Simulation summary

formula	symmetry	case	method	result	expt.
face-centered cubic platinum	-	+3% (001) biaxial strain	PBEsol	ρ 21.25 g/cm³; average nearest-neighbor distance ⟨dNN⟩ 2.753 Å; shortest Pt–neighbor distance in the first coordination shell 2.753 Å; largest Pt–ligand distance in the first coordination shell 2.854 Å; (001) out-of-plane strain -4.408 %	unstrained Pt (native platinum, Fm-3m): density 21.45 g/cm³
Al2InN3	P-3m1, no. 164	-	PBEsol	ρ 6.016 g/cm³; average nearest-neighbor distance ⟨dNN⟩ 2.097 Å; cell parameter a 3.003 Å; lattice parameter c 7.450 Å; average distance from the In site to its 6 nearest neighbors 2.264 Å	-
fluorite-type cobalt disilicide	Fm-3m, no. 225	-2% axial strain in the [001] direction	PBEsol	ρ 5.126 g/cm³; average nearest-neighbor distance ⟨dNN⟩ 2.297 Å; shortest Si–neighbor distance in the first coordination shell 2.297 Å; largest Si–ligand distance in the first coordination shell 2.297 Å; mean transverse normal strain 0.761 %	unstrained CoSi2 (cubic, Fm-3m): density 4.95 g/cm³
NbZrSi2	R-3m, no. 166	-	PBEsol	ρ 5.631 g/cm³; average nearest-neighbor distance ⟨dNN⟩ 2.585 Å; cell parameter a 3.669 Å; lattice parameter c 18.24 Å; average distance from the Nb site to its 6 nearest neighbors 2.563 Å	-
3C-silicon carbide	-	+2.4% axial strain in the [110] direction	PBEsol	ρ 3.153 g/cm³; average nearest-neighbor distance ⟨dNN⟩ 1.891 Å; shortest Si–neighbor distance in the first coordination shell 1.891 Å; largest Si–ligand distance in the first coordination shell 1.909 Å; mean transverse normal strain -0.392 %	unstrained SiC (β (3C), F-43m): density 3.21 g/cm³ (293 K)
AlInScN3	P3m1, no. 156	-	PBEsol	ρ 5.932 g/cm³; average nearest-neighbor distance ⟨dNN⟩ 2.169 Å; cell parameter a 3.119 Å; lattice parameter c 7.600 Å; average distance from the Al site to its 6 nearest neighbors 2.118 Å	-
ordered Ga0.75Al0.25P	P-4m2, no. 115	-	PBEsol	ρ 3.703 g/cm³; average nearest-neighbor distance ⟨dNN⟩ 2.357 Å; cell parameter a 3.854 Å; lattice parameter c 10.87 Å; average distance from the P site to its 4 nearest neighbors 2.358 Å	-
ScAlAs2	P3m1	-	PBEsol	ρ 3.624 g/cm³; average nearest-neighbor distance ⟨dNN⟩ 2.500 Å; cell parameter a 4.132 Å; lattice parameter c 6.872 Å; average distance from the As site to its 4 nearest neighbors 2.547 Å	-